Calculated properties

RbCeSnSe3 (space group P21/m) was studied in r2SCAN+rVV10 shifted to the HSE06 gap, where its refractive index at 589 nm (at 12° from c) equals 2.35, its refractive index at 589 nm (at 29° from a) equals 2.65 and its refractive index at 589 nm (along b) equals 2.86.

Within r2SCAN shifted to the HSE06 gap + spin-orbit coupling, Cs₂NaLuBi₂ (space group #72) is found to have a refractive index at 589 nm (along a) of 3.45, a refractive index at 589 nm (along b) of 3.47 and a refractive index at 589 nm (along c) of 3.93.

Bi₄VTe₇ (space group #164) was studied in r2SCAN+rVV10 shifted to the HSE06 gap, where its refractive index at 589 nm (across c) equals 5.99 and its refractive index at 589 nm (along c) equals 5.65.

C14H12CoN2O10 (space group P-1) was studied in r2SCAN+rVV10 shifted to the HSE06 gap, where its refractive index at 589 nm (at 51° from a) equals 1.48, its refractive index at 589 nm (at 23° from b) equals 1.91 and its refractive index at 589 nm (at 35° from c) equals 1.98.

La4PdO7 (space group C2/m) was studied in r2SCAN shifted to the HSE06 gap, where its refractive index at 589 nm (at 62° from c) equals 2.09, its refractive index at 589 nm (along b) equals 2.27 and its refractive index at 589 nm (at 19° from a) equals 2.32.

Within r2SCAN shifted to the HSE06 gap + spin-orbit coupling, Sr₂(OH)₂ICl (space group #156) is found to have a refractive index at 589 nm (across c) of 1.78 and a refractive index at 589 nm (along c) of 1.80.

Within r2SCAN shifted to the HSE06 gap, Cs2ThW3O12 (space group R-3m) is found to have a refractive index at 589 nm (across c) of 2.18 and a refractive index at 589 nm (along c) of 2.24.

RbNaRuO₄ (space group #11) was studied in r2SCAN shifted to the HSE06 gap, where its refractive index at 589 nm (at 11° from b) equals 1.88, its refractive index at 589 nm (at 9° from c) equals 1.90 and its refractive index at 589 nm (nearly perpendicular to the bc plane) equals 1.98.

Ca2Mg2Bi3 (space group C2/m) was studied in r2SCAN+rVV10 shifted to the HSE06 gap, where its refractive index at 589 nm (at 59° from a) equals 3.79, its refractive index at 589 nm (along b) equals 3.94 and its refractive index at 589 nm (at 23° from c) equals 4.23.

Within r2SCAN+rVV10 shifted to the HSE06 gap, RbLaPo₂ (space group #166) is found to have a refractive index at 589 nm (across c) of 3.05 and a refractive index at 589 nm (along c) of 2.71.

Mg₂SBr₂ (space group #164) was studied in r2SCAN+rVV10 shifted to the HSE06 gap, where its refractive index at 589 nm (across c) equals 2.04 and its refractive index at 589 nm (along c) equals 2.02.

Within r2SCAN shifted to the HSE06 gap + spin-orbit coupling, W₃MoTe₈ (space group #187) is found to have a refractive index at 589 nm (across c) of 4.64 and a refractive index at 589 nm (along c) of 3.87.